First-principles data

RbTl₄I₅ (Immm) by r2SCAN + spin-orbit coupling → valence spin splitting 0.00 meV, valence spin splitting coefficient α 0.00 eV Å, conduction spin splitting 0.00 meV, conduction spin splitting coefficient α 0.00 eV Å